amorphous In-Zn-O with In:Zn = 2:1, In atom (neighbours O at 2.09, 2.13, 2.20, 2.30 and 2.48 Å; H at 1.84 Å; nearest metal In at 3.18 Å; 1.84 Å from the defect) at an O vacancy holding one H (charge +1; as H on metal; the missing O was bonded to 4 In; nearest metals In at 2.1 Å, In at 2.2 Å, In at 2.6 Å, In at 3.0 Å and In at 3.5 Å) by r2SCAN ΔSCF (remark: not checked against measurements; a learned potential made the glass; without the cell's charged background, about 0.2 eV higher per unit of positive charge) => In 3d core-level shift (CLS) from the mean In binding energy in the pristine film 0.04 eV
amorphous SiO2 on an amorphous InGaZnO4 substrate (structural model 2), In atom (bonded to 5 O at 2.09 to 2.29 Å; 3.7 Å from the defect's centre; 0.4 Å into the amorphous InGaZnO4 from the interface) at an O vacancy with added H (charge +1; 2.8 Å into the amorphous SiO2 from the interface) in a stack by r2SCAN ΔSCF on HSE06 geometries (remark: atoms' shifts narrowly missed their lab check; one small model of the interface; atoms move off their sites) => core-level shift (CLS) of In 3d from its mean binding energy inside the pristine (defect-free) amorphous InGaZnO4 0.98 eV
non-crystalline In–Ga–Zn oxide with [In]:[Ga]:[Zn] = 3:1:1, In atom (with a share of the trapped electrons; neighbours O at 2.16, 2.20, 2.25 and 2.27 Å; nearest metal In at 2.78 Å; 1.99 Å from the defect) at an O vacancy holding one H (charge -1; as H on metal; the missing O was bonded to 3 In; nearest metals In at 1.8 Å, In at 2.0 Å, In at 2.5 Å, Zn at 2.6 Å and In at 3.6 Å) by r2SCAN ΔSCF (remark: not checked against measurements; a learned potential made the glass; metals trap two of the electrons, and in HSE06 such forms are almost never as stable as charge +1; without the cell's charged background, about 0.2 eV higher per unit of positive charge) => In 3d core-level shift (CLS) from the mean In binding energy in the pristine film -0.31 eV
amorphous In-Ga-Zn oxide (In:Ga:Zn = 1:2:1), In atom (with a share of the trapped electrons; neighbours O at 2.06, 2.07, 2.26 and 2.32 Å; nearest metal In at 2.92 Å; 5.35 Å from the defect) at interstitial H (charge -1; as a hydroxyl; nearest metals In at 2.5 Å, In at 2.6 Å, In at 2.6 Å, Ga at 2.9 Å and In at 3.0 Å) by HSE06 ΔSCF on r2SCAN geometries (remark: not checked against measurements; a learned potential made the glass; it may ionize in a larger cell; metals trap two of the electrons, and in HSE06 such forms are almost never as stable as charge +1; includes a lasting rearrangement of the glass; without the cell's charged background, about 0.2 eV higher per unit of positive charge) => In 3d core-level shift (CLS) from the mean In binding energy in the pristine film -0.29 eV
amorphous In-Zn oxide (In:Zn = 5:1), In atom (neighbours O at 2.03, 2.09, 2.11, 2.26 and 2.28 Å; nearest metal In at 2.99 Å; 2.39 Å from the defect) at interstitial H (charge +1; as a hydroxyl; nearest metals In at 2.4 Å, Zn at 2.5 Å, In at 2.6 Å, Zn at 2.9 Å and In at 3.2 Å) by HSE06 ΔSCF on r2SCAN geometries (remark: not checked against measurements; a learned potential made the glass; without the cell's charged background, about 0.2 eV higher per unit of positive charge) => In 3d core-level shift (CLS) from the mean In binding energy in the pristine film 0.33 eV
a-InGaZnO4 obtained at a quenching rate of 270 K ps⁻¹, In atom (with a share of the trapped electrons; neighbours O at 2.07, 2.17 and 2.43 Å; nearest metal Zn at 2.87 Å; 2.94 Å from the defect) at an O vacancy holding one H (charge -1; as H on metal; the missing O was bonded to 1 In, 1 Ga and 2 Zn; nearest metals Ga at 1.9 Å, Zn at 2.4 Å, Zn at 2.5 Å, In at 2.9 Å and Ga at 3.4 Å) by LAK ΔSCF on r2SCAN geometries (remark: not checked against measurements; a learned potential made the glass; it may ionize in a larger cell; metals trap two of the electrons, and in HSE06 such forms are almost never as stable as charge +1; without the cell's charged background, about 0.2 eV higher per unit of positive charge) => In 3d core-level shift (CLS) from the mean In binding energy in the pristine film -0.66 eV
non-crystalline In–Ga–Zn oxide with [In]:[Ga]:[Zn] = 5:1:6, In atom (with a share of the trapped electrons; neighbours O at 2.15, 2.21, 2.24 and 2.26 Å; nearest metal Zn at 2.72 Å; 4.64 Å from the defect) at an O vacancy holding one H (charge -1; as H on metal; the missing O was bonded to 1 In, 1 Ga and 2 Zn; nearest metals Zn at 1.9 Å, Ga at 1.9 Å, In at 2.2 Å, Zn at 2.3 Å and Zn at 3.4 Å) by LAK ΔSCF on r2SCAN geometries (remark: not checked against measurements; a learned potential made the glass; it may ionize in a larger cell; metals trap two of the electrons, and in HSE06 such forms are almost never as stable as charge +1; without the cell's charged background, about 0.2 eV higher per unit of positive charge) => In 3d core-level shift (CLS) from the mean In binding energy in the pristine film -0.63 eV
non-crystalline In–Ga–Zn oxide with [In]:[Ga]:[Zn] = 10:1:1, In atom (with a share of the trapped electrons; neighbours O at 2.07, 2.08 and 2.20 Å; nearest metal Zn at 3.06 Å; 2.7 Å from the defect) at interstitial H (charge -1; as a hydroxyl; nearest metals In at 2.6 Å, In at 2.6 Å, In at 2.6 Å, In at 2.7 Å and In at 3.4 Å) by r2SCAN ΔSCF (remark: not checked against measurements; a learned potential made the glass; it may ionize in a larger cell; metals trap two of the electrons, and in HSE06 such forms are almost never as stable as charge +1; without the cell's charged background, about 0.2 eV higher per unit of positive charge) => In 3d core-level shift (CLS) from the mean In binding energy in the pristine film -0.74 eV
amorphous In-Ga-O with In:Ga = 1:1, metal atom (of those within 4 Å) whose 1s level changes most at an O vacancy (charge +2) by LAK ΔSCF on r2SCAN geometries (remark: not checked against measurements; a learned potential made the glass; without the cell's charged background, about 0.2 eV higher per unit of positive charge; some sites include a lasting rearrangement of the glass) => In 3d XPS binding-energy shift from the element's average in the defect-free film (mean over the 4 sites 5-fold coordinated by O) 0.32 eV, In 3d XPS binding-energy shift from the element's average in the defect-free film (mean over the 4 sites 6-fold coordinated by O) -0.18 eV
non-crystalline In–Ga–Zn oxide with [In]:[Ga]:[Zn] = 2:1:1, In atom (neighbours O at 2.06, 2.09, 2.10, 2.22 and 2.35 Å; nearest metal Ga at 3.12 Å), defect-free, quenched sample 4 by HSE06 ΔSCF on r2SCAN geometries (remark: not checked against measurements; a learned potential made the glass) => In 3d core-level shift (CLS) from the mean In binding energy in the pristine film 0.14 eV
non-crystalline In–Ga–Zn oxide with [In]:[Ga]:[Zn] = 3:2:1, In atom (neighbours O at 2.01, 2.05, 2.08 and 2.11 Å; nearest metal Ga at 3.21 Å; 2.72 Å from the defect) at an O vacancy (charge +2; the missing O was bonded to 4 In; nearest metals In at 2.4 Å, In at 2.6 Å, In at 2.6 Å, In at 2.7 Å and Ga at 3.8 Å) by r2SCAN ΔSCF (remark: not checked against measurements; a learned potential made the glass; without the cell's charged background, about 0.2 eV higher per unit of positive charge) => In 3d core-level shift (CLS) from the mean In binding energy in the pristine film 0.68 eV
amorphous In2O3, In atom (with a share of the trapped electrons; neighbours O at 2.14, 2.14, 2.16 and 2.45 Å; nearest metal In at 2.88 Å; 3.1 Å from the defect) at interstitial H (charge -1; as a hydroxyl; nearest metals In at 2.4 Å, In at 2.5 Å, In at 2.6 Å, In at 2.8 Å and In at 3.1 Å) by LAK ΔSCF on r2SCAN geometries (remark: not checked against measurements; a learned potential made the glass; the structure isn't a minimum in HSE06; metals trap two of the electrons, and in HSE06 such forms are almost never as stable as charge +1; includes a lasting rearrangement of the glass; without the cell's charged background, about 0.2 eV higher per unit of positive charge) => In 3d core-level shift (CLS) from the mean In binding energy in the pristine film 0.01 eV
cubic InP (F-43m, No. 216), missing P atom, charge +1, atom: In with 3 P at 2.51 Å, 2.9 Å from the defect by r2SCAN ΔSCF (remark: such values missed their lab check, which had only other elements; one k-point can split like atoms by about 0.3 eV) => ΔEB(In 3d) relative to the perfect crystal 0.70 eV, In 3d initial-state CLS vs. defect-free bulk 0.81 eV, final-state term of the In 3d CLS (referenced to the defect-free bulk) -0.11 eV
non-crystalline In–Ga–Zn oxide with [In]:[Ga]:[Zn] = 2:1:2, metal atom (of those within 4 Å) whose 1s level changes most at interstitial H (charge +1) by LAK ΔSCF on r2SCAN geometries (remark: not checked against measurements; a learned potential made the glass; without the cell's charged background, about 0.2 eV higher per unit of positive charge; some sites include a lasting rearrangement of the glass) => average In 3d binding energy shift for 6 sites occupied by In, with respect to the In average in the defect-free film 0.25 eV, In 3d XPS binding-energy shift from the element's average in the defect-free film (lowest of 6 sites occupied by In) -0.10 eV, In 3d core-level binding energy shift relative to the In average in the defect-free film (maximum over 6 sites where the atom is In) 0.45 eV, In 3d XPS binding-energy shift from the element's average in the defect-free film (mean over the 3 sites 5-fold coordinated by O) 0.37 eV, In 3d XPS binding-energy shift from the element's average in the defect-free film (mean over the 3 sites 6-fold coordinated by O) 0.13 eV
amorphous In-Ga-O with In:Ga = 3:1, In atom (with a share of the trapped electrons; neighbours O at 2.16, 2.26, 2.29 and 2.44 Å; nearest metal Ga at 2.71 Å; 1.89 Å from the defect) at an O vacancy (charge 0; the missing O was bonded to 1 In and 2 Ga; nearest metals Ga at 1.5 Å, In at 1.9 Å, Ga at 2.4 Å, Ga at 2.7 Å and Ga at 3.5 Å) by r2SCAN ΔSCF (remark: not checked against measurements; a learned potential made the glass) => In 3d core-level shift (CLS) from the mean In binding energy in the pristine film -0.26 eV
amorphous Al2O3 on amorphous InGaZnO4, In atom (bonded to 6 O at 2.08 to 2.42 Å; 3.3 Å from the defect's centre; 4.4 Å into the amorphous InGaZnO4 from the interface) at a Ga vacancy with added 2 H (charge -1; 2.0 Å into the amorphous InGaZnO4 from the interface) in a stack by r2SCAN ΔSCF on HSE06 geometries (remark: atoms' shifts narrowly missed their lab check; one small model of the interface; includes a wider rearrangement of the stack; a lower structure may be missing) => In 3d BE shift vs. the same atom without the defect -0.36 eV
non-crystalline In–Ga–Zn oxide with [In]:[Ga]:[Zn] = 5:1:3, In atom (neighbours O at 2.11, 2.14, 2.15, 2.17 and 2.18 Å; nearest metal Ga at 3.17 Å; 2.36 Å from the defect) at an O vacancy (charge +2; the missing O was bonded to 4 In; nearest metals In at 2.1 Å, In at 2.4 Å, In at 2.5 Å, In at 2.6 Å and Zn at 3.7 Å) by r2SCAN ΔSCF (remark: not checked against measurements; a learned potential made the glass; without the cell's charged background, about 0.2 eV higher per unit of positive charge) => In 3d core-level shift (CLS) from the mean In binding energy in the pristine film 0.33 eV
amorphous In-Ga-O with In:Ga = 2:1, In atom (neighbours O at 2.14, 2.14, 2.18, 2.23, 2.30 and 2.55 Å; nearest metal Ga at 3.12 Å), defect-free, quenched sample 1 by r2SCAN ΔSCF (remark: not checked against measurements; a learned potential made the glass) => In 3d core-level shift (CLS) from the mean In binding energy in the pristine film -0.08 eV
non-crystalline In–Ga–Zn oxide with [In]:[Ga]:[Zn] = 2:3:1, In atom (neighbours O at 2.10, 2.12, 2.22, 2.25 and 2.64 Å; H at 1.79 Å; nearest metal Ga at 3.25 Å; 1.79 Å from the defect) at interstitial H (charge -1; as H on metal; nearest metals In at 1.8 Å, Ga at 1.8 Å, Zn at 2.8 Å, Ga at 3.0 Å and In at 3.1 Å) by HSE06 ΔSCF on r2SCAN geometries (remark: not checked against measurements; a learned potential made the glass; usually not the lowest form at this charge; without the cell's charged background, about 0.2 eV higher per unit of positive charge) => In 3d core-level shift (CLS) from the mean In binding energy in the pristine film -0.08 eV
monoclinic HfO2 (P21/c, No. 14), H interstitial neighboring an In-on-Hf substitution, charge 0, atom: In with 7 O at 2.09 to 2.38 Å, part of the defect by PBEsol ΔSCF on r2SCAN geometries (remark: such values missed their lab check, which had only other elements) => In 3d core-level shift with respect to In_Hf in the -1 charge state 0.37 eV
non-crystalline In–Ga–Zn oxide with [In]:[Ga]:[Zn] = 4:2:3, In atom (neighbours O at 2.09, 2.11, 2.12, 2.15 and 2.17 Å; nearest metal Zn at 3.07 Å; 3.59 Å from the defect) at interstitial H (charge +1; as a hydroxyl; nearest metals Zn at 2.3 Å, In at 2.6 Å, In at 2.6 Å, Zn at 2.6 Å and In at 3.0 Å) by r2SCAN ΔSCF (remark: not checked against measurements; a learned potential made the glass; the structure isn't a minimum in HSE06; includes a lasting rearrangement of the glass; without the cell's charged background, about 0.2 eV higher per unit of positive charge) => In 3d core-level shift (CLS) from the mean In binding energy in the pristine film -0.15 eV
In2O3(001) (bixbyite, Ia-3) with an amorphous Al2O3 overlayer, In atom (bonded to 5 O at 2.06 to 2.38 Å; 2.5 Å from the defect's centre; 0.9 Å into the bixbyite In2O3 from the interface) at an O vacancy (charge +2; 1.2 Å into the amorphous Al2O3 from the interface) in a stack by PBEsol ΔSCF on HSE06 geometries (remark: atoms' shifts narrowly missed their lab check; one small model of the interface) => In 3d BE shift vs. the same atom without the defect 0.93 eV, In 3d initial-state shift referenced to the same atom without the defect 0.94 eV, In 3d chemical shift due to final-state effects, relative to the same atom in the defect-free system -0.01 eV
non-crystalline In–Ga–Zn oxide with [In]:[Ga]:[Zn] = 3:1:2, In atom (neighbours O at 2.18, 2.19, 2.20, 2.26 and 2.38 Å; H at 1.79 Å; nearest metal Zn at 3.04 Å; 1.79 Å from the defect) at an O vacancy holding one H (charge +1; as H on metal; the missing O was bonded to 3 In; nearest metals In at 2.0 Å, In at 2.3 Å, In at 2.5 Å, Zn at 3.6 Å and In at 3.7 Å) by HSE06 ΔSCF on r2SCAN geometries (remark: not checked against measurements; a learned potential made the glass; without the cell's charged background, about 0.2 eV higher per unit of positive charge) => In 3d core-level shift (CLS) from the mean In binding energy in the pristine film -0.20 eV
bilayer of a-HfO2 on top of a-InGa3Zn2O8, In atom (bonded to 5 O at 2.04 to 2.19 Å; 3.1 Å from the defect's centre; 3.4 Å into the amorphous InGa3Zn2O8 from the interface) at C on O's site with added H (charge +4; spin moment 1 μB; 1.0 Å into the amorphous InGa3Zn2O8 from the interface) in a stack by PBEsol ΔSCF on HSE06 geometries (remark: atoms' shifts narrowly missed their lab check; one small model of the interface; the mean of any spin-split line; includes a wider rearrangement of the stack; atoms move off their sites; a lower structure may be missing) => core-level shift (CLS) of In 3d from its mean binding energy inside the pristine (defect-free) amorphous InGa3Zn2O8 0.43 eV
amorphous In-Zn oxide (In:Zn = 1:1), In atom (with a share of the trapped electrons; neighbours O at 2.13, 2.21, 2.29 and 2.36 Å; nearest metal Zn at 2.83 Å; 1.67 Å from the defect) at an O vacancy (charge 0; the missing O was bonded to 2 In and 1 Zn; nearest metals Zn at 1.7 Å, In at 1.7 Å, In at 2.1 Å, In at 3.2 Å and In at 3.4 Å) by HSE06 ΔSCF on r2SCAN geometries (remark: not checked against measurements; a learned potential made the glass) => In 3d core-level shift (CLS) from the mean In binding energy in the pristine film -0.11 eV
amorphous In-Ga-Zn oxide (In:Ga:Zn = 2:1:3), metal atom (of those within 4 Å) whose 1s level changes most at an O vacancy (charge +2) by LAK ΔSCF on r2SCAN geometries (remark: not checked against measurements; a learned potential made the glass; without the cell's charged background, about 0.2 eV higher per unit of positive charge) => average In 3d binding energy shift for 4 sites occupied by In, with respect to the In average in the defect-free film 0.07 eV, In 3d XPS binding-energy shift from the element's average in the defect-free film (lowest of 4 sites occupied by In) -0.13 eV, In 3d core-level binding energy shift relative to the In average in the defect-free film (maximum over 4 sites where the atom is In) 0.50 eV
diamond cubic Si, native Si interstitial neighboring a substitutional In impurity, charge +1, atom: In with 5 Si at 2.42 to 2.72 Å, part of the defect by PBEsol ΔSCF on r2SCAN geometries (remark: such values missed their lab check, which had only other elements; one k-point can split like atoms by about 0.3 eV; less sure, as charge may have moved towards the hole) => In 3d core-level shift with respect to In_Si in the -1 charge state 1.48 eV
amorphous In-Ga-Zn oxide (In:Ga:Zn = 4:1:1), In atom (with a share of the trapped electrons; neighbours O at 2.15, 2.16, 2.30, 2.37 and 2.48 Å; nearest metal In at 2.82 Å; 2.36 Å from the defect) at interstitial H (charge -1; as a hydroxyl; nearest metals In at 2.4 Å, Zn at 2.5 Å, In at 2.5 Å, In at 2.8 Å and In at 2.9 Å) by r2SCAN ΔSCF (remark: not checked against measurements; a learned potential made the glass; metals trap two of the electrons, and in HSE06 such forms are almost never as stable as charge +1; includes a lasting rearrangement of the glass; without the cell's charged background, about 0.2 eV higher per unit of positive charge) => In 3d core-level shift (CLS) from the mean In binding energy in the pristine film -0.23 eV